First-principles data

According to rev-vdW-DF2, the reaction Mo(CH2CHCH2)Cp(CO)2* → Mo(CH2CHCH2)Cp(CO)* + CO* on Mo(110) precovered with 9.1 NH per nm² (surface cell area 1.75 nm²) (remark: the layer has a lower arrangement that the search missed) has a transition-state Mo–C bond length for the bond being broken of 2.85 Å, an imaginary frequency of the transition state (magnitude, rigid slab) of 146 1/cm, a q_Bader(ads) at the TS of -2.49 e and a change in forward activation energy on including zero-point energy of -0.03 eV.